First-principles data

Compound, Space group, Case, Theory, εzz (z normal to the (0001) plane) [%]
dolomite-type MgSrC2O6, -, (0001) in-plane biaxial strain of -1%, r2SCAN meta-GGA, 1.242
NiCdC2O6, "R-3, no. 148", (0001) in-plane biaxial strain of +1%, HSE06 hybrid DFT, -1.163
HfZrS3Te, "P3m1, no. 156", (0001) in-plane biaxial strain of -0.5%, r2SCAN+rVV10, 0.318
AsSeCl, "P3m1, no. 156", (0001) in-plane biaxial strain of +1.5%, HSE06+D3, -0.875
InAl2NAs2, P3m1, -0.5% biaxial strain in the (0001) plane, r2SCAN meta-GGA, 0.249
magnesium lead selenide MgPb2Se3, "P-3m1, no. 164", (0001) in-plane biaxial strain of +2.4%, GGA-PBEsol, -2.413
sodium silver indium chloride NaAg2InCl6, "R3, no. 146", (0001) in-plane biaxial strain of -4.5%, r2SCAN meta-GGA, 6.188
gallium lead bromide Ga2PbBr6, "R3, no. 146", (0001) in-plane biaxial strain of -4.5%, HSE06+D3, 1.607
tin germanide SnGe, "P-3m1, no. 164", (0001) in-plane biaxial strain of -0.8%, r2SCAN meta-GGA, 0.363
2H-CuYO2, -, (0001) in-plane biaxial strain of -1%, r2SCAN meta-GGA, 0.651
GeSi10C, "P3m1, no. 156", (0001) in-plane biaxial strain of -2%, r2SCAN meta-GGA, 0.813
magnesium zinc oxide Mg4ZnO5, "R-3m, no. 166", (0001) in-plane biaxial strain of -0.8%, r2SCAN meta-GGA, 0.350
MgZn3Se2Te2, P3m1, -3.6% biaxial strain in the (0001) plane, HSE06 hybrid DFT, 2.183
Ga2In5P5As2, "R3m, no. 160", (0001) in-plane biaxial strain of +0.75%, HSE06 hybrid DFT, -0.392
rhombohedral NbKO3, -, (0001) in-plane biaxial strain of -1%, r2SCAN meta-GGA, 0.577
TaNbCo3Cu intermetallic, "R3m, no. 160", (0001) in-plane biaxial strain of +1.5%, r2SCAN meta-GGA, -1.095